Simulation summary

[r2SCAN on HSE06 geometries] GaN, interstitial Ir atom, charge +2, spin 1/2, about Cs symmetry, nucleus: Ga with 4 N at 1.95 to 1.97 Å, 3.64 Å from the atom with the most spin (remark: this charge is never the stable one; the isotropic part lacks core polarization; in a test radical the isotropic part was over 25% off the all-electron value): isotropic hf interaction constant a of ⁶⁹Ga = 7.75 MHz, ⁶⁹Ga anisotropic hyperfine parameter b (A∥ = a + 2b) = 0.47 MHz